Computed values

bare Ru(0001), surface Ru atom (bonded to H and 9 Ru, and to S of the adsorbate; 0.1 Å above the adsorbate-free surface's top heavy atom) beside reacted MeSH (split into CH3S (on Ru) and H (on Ru)), coverage 0.99 per nm² / r2SCAN ΔSCF on r2SCAN+rVV10 geometries (remark: its lab check passed, but had no case like this; other products may be lower) / binding energy E_b of the ruthenium 3d5/2 level with respect to the Fermi energy after calibration to one experimental line: 279.78 eV / ΔBE(Ru 3d5/2) vs. the substrate peak: -0.21 eV / Ru 3d5/2 core-level shift excluding final-state screening, relative to the same line of the substrate: -0.20 eV / Ru 3d5/2 XPS shift due to final-state effects, measured from the substrate's own peak: -0.01 eV